Formula  Symmetry  Case  Functional  Remark  net magnetic moment μ [μ_B/atom]  expt.
titanium  -  thin film exposing the (10-10) face, approximately 13 Å thick, with Ag on the outermost Ti sites  DFT-PBEsol  -  0.20  -
SnVS₃Se  P2₁/m  two-dimensional crystal, 2 layers thick  revPBE  -  0.15  -
V₃NbO₈  C222  -  DFT (LDA)  -  0.32  -
CuCo₉  Amm2  -  DFT (LDA)  -  1.40  -
CoFe  Imma  (001) surface, 7.9 Å film  DFT-PBEsol  -  2.22  -
vanadium diselenide  P-3m1  two-dimensional crystal, 1L nanosheet  vdW-DF-cx  not the ground state  0.20  -
NiCoFe  Imm2  (010) slab, 3.5 Å thick film  DFT (LDA)  -  1.66  -
ZnCoBr4  -  sheet  WC  -  0.50  -
TiFeS2  P-3m1  -  AM05  -  0.55  -
CrTi₂Zr₂N₅  Immm  -  DFT-r2SCAN  -  0.29  -
cubic perovskite lanthanum ferrite  -  -  DFT-PBE  -  0.60  LaFeO3 (orthorhombic perovskite, Pnma): saturation moment per atom 0.0088 μB (single crystal, in a saturating field, weak ferromagnetic moment of canted antiferromagnet)
LiCoF4  P21/c  (010) surface, 4.8 Å film  PBE+U  not the ground state  0.67  -